Computed values

Formula  Symmetry  Method  Remark  Excess enthalpy over a mechanical mixture of P4/mmm SrAgAl₆ and P4/mmm SrAgGa₆ [meV/atom]
SrAgAlGa₅  No. 99  rMS-RPBEl  doubtful: the cell and its end members may not have kept one structure  20.57